First-principles data

Crystal; Space group; Case; Theory; Result
Rb2AgBr3Cl; Amm2; -; BEEF-vdW; "density of states within about 0.4 eV of the Fermi level 0.356 states/eV per atom; shear modulus (Hill average) 5.30 GPa; Young's modulus (Hill average) 13.47 GPa; Poisson's ratio (Hill average) 0.270"
Ir2ZnGa; P4/mmm; O(i)× center, supercell of 32 atoms; DFT-r2SCAN; density of states within about 0.4 eV of the Fermi level 0.293 states/eV per atom